Computed values

formula, case, method, remark, "stable defect charge at E_F − E_V = 0, with E_V that of a-La2O3 [e]", stable charge q with the Fermi energy at the amorphous La2O3 conduction-band edge [e]
an O vacancy near the interface of amorphous La2O3 on amorphous SiO2, "4.9 Å into the amorphous La2O3 from interface 1, at a site bonded to 4 La", r2SCAN meta-GGA, one site in one model; shallow levels aren't counted; includes a wider rearrangement of the stack; the carrier is trapped on other atoms nearby; a lower structure may be missing, 2, -1